Simulation summary

[DD-RSH-CAM] α-gallium sesquioxide, Ce atom occupying a Ga lattice site (remark: not checked against measurements): emission width at 300 K (hole capture at charge 0) = 0.74 eV
[HSE06] argutite (germanium(IV) oxide), Sc atom occupying a Ge lattice site (remark: not checked against measurements): emission width at 300 K (electron capture at charge 0) = 0.72 eV